Q: What does GFN1-xTB (tight binding) give for rhombohedral Ga<sub>7</sub>N<sub>6</sub>As (space group R3m, #160)?
A: The mean atomic volume is 14.4 Å³ per atom.

Q: What does GW (G₀W₀@LDA) give for trigonal SrGaSnH (space group P3m1, #156)?
A: The calculated lowest direct bandgap is 0.738 eV.

Q: What does PBEsol+U give for EuS (space group Fm-3m) (remark: doubtful)?
A: The near-Fermi-level density of states (DOS, window half-width ≈ 0.2 eV) is 0.129 states/eV per atom and the spin polarization near E<sub>F</sub> is 89.99 %.

Q: What does PET-OMat-S (machine-learned potential) give for RuV3O8 (space group Cmmm) (remark: doubtful: it relaxed to a cell whose proportions differ from the given one's by over 8%; without LO-TO splitting)?
A: The highest-frequency Γ mode without LO–TO splitting is 768 1/cm.

Task: estimate the DFT (PBE) result for RbGaCuAs2 (space group P-4m2) (remark: doubtful).
Answer: near-Fermi-level density of states (DOS, window half-width ≈ 0.2 eV) 0.204 states/eV per atom

Q: What does r2SCAN meta-GGA give for Mg3SSe2 (space group I-4m2)?
A: The mean atomic volume is 25.0 Å³ per atom.

Task: estimate the DFT (PBE) result for orthorhombic BaSrZrTiO<sub>6</sub> (space group Pmmm, #47).
Answer: calculated energy band gap 2.40 eV

Q: What does WC give for Na2PO8Br (space group P3) (on the lattice of Na2PO8Cl) (remark: doubtful: it relaxed to a cell whose proportions differ from the given one's by over 8%)?
A: The near-Fermi-level density of states (DOS, window half-width ≈ 0.4 eV) is 0.720 states/eV per atom.

Task: estimate the HSEsol result for Ba3Au2O6 (space group I4/mmm).
Answer: calculated energy band gap 0.00 eV

Q: What does DFT-LDA give for tetragonal magnesium oxide (space group P4/nmm, #129)?
A: The lowest optical phonon frequency at Γ (imaginary shown as negative) is -152.8 1/cm.

Task: estimate the HSE06@PBE result for tetragonal Te<sub>3</sub>MoO<sub>12</sub> (space group P4/m, #83).
Answer: calculated energy band gap 2.00 eV

Q: What does DFT (PBE) give for trigonal Al<sub>3</sub>NPAs (space group P3m1, #156)?
A: The formation enthalpy is -0.49 eV/atom.